Q: What does r2SCAN give for CaGa2Bi2O7 (space group No. 155)?
A: The calculated band gap is 3.62 eV.

Task: estimate the LDA result for LaZn2Ge2 (space group No. 164).
Answer: calculated band gap 0.00 eV

As measured, unstrained WS2 (2H, P63/mmc) has a band gap of 1.35 eV (bulk).
Q: What does HSE06+D3(BJ) give for 2H-tungsten disulphide (space group No. 194) ((0001) in-plane biaxial strain of +1.5%, no out-of-plane cell relaxation)?
A: The calculated band gap is 1.33 eV.

As measured, InSb (F-43m) has a band gap of 0.17 eV (zincblende, 300 K).
Q: What does HSE06 give for zinc-blende indium(III) antimonide?
A: The calculated band gap is 0.30 eV.

When Ta2C (hexagonal) is measured, the band gap is 0 eV (metallic, no gap).
Task: estimate the HSE06 result for tantalum hemicarbide (space group No. 58).
Answer: calculated band gap 0.00 eV

Task: estimate the PBEsol result for Ca3Ag2Zn2P4 (space group P-3m1).
Answer: calculated band gap 0.00 eV

Task: estimate the r2SCAN result for RuCu2 (space group No. 139).
Answer: calculated band gap 0.00 eV

Task: estimate the HSE06 result for Mg4RhNi (space group No. 123).
Answer: calculated band gap 0.00 eV